Computed values

[r²SCAN with HSE06 band edges] La₃InO₆ (space group Cmc2₁), La-on-In antisite defect, in the growth that favours it most (remark: further charges may be stable): ΔHf (EF = E_VBM + Eg/2) = 0.70 eV
[r²SCAN with HSE06 band edges] Sr₃Sc₂O₆ (space group I4/mmm), Sc-site Mg, in the growth that favours it most: ΔHf (EF = E_VBM + Eg/2) = -0.23 eV
[r²SCAN with HSE06 band edges] K₂ZrGe₂O₇ (space group C2/c), Ge-site Sb, in the growth that favours it most (remark: further charges may be stable): ΔHf (EF = E_VBM + Eg/2) = 0.92 eV
[r²SCAN with HSE06 band edges] Bi₂MgO₄ (space group C2/m), Bi-on-Mg antisite defect, in the growth that favours it most (remark: further charges may be stable): ΔHf (EF = E_VBM + Eg/2) = 0.37 eV
[r²SCAN with HSE06 band edges] 2H-barium nickel trioxide (space group P6₃/mmc), Ba-on-Ni antisite defect, in the growth that favours it most (remark: further charges may be stable): ΔHf (EF = E_VBM + Eg/2) = 6.24 eV
[r²SCAN with HSE06 band edges] BaBi₂B₄O₁₀ (space group P2₁/c), Ba-on-Bi antisite defect, site 4e at 0.27 0.65 0.63, in the growth that favours it most (remark: further charges may be stable): ΔHf (EF = E_VBM + Eg/2) = 0.25 eV
[r²SCAN with HSE06 band edges] CaSn(BO3)2 (space group R-3), Al on Sn's site, in the growth that favours it most (remark: further charges may be stable): ΔHf (EF = E_VBM + Eg/2) = 0.44 eV
[r²SCAN with HSE06 band edges] scheelite-type barium molybdate(VI) (space group I4₁/a), Ba-site Pm, in the growth that favours it most (remark: further charges may be stable): ΔHf (EF = E_VBM + Eg/2) = -0.89 eV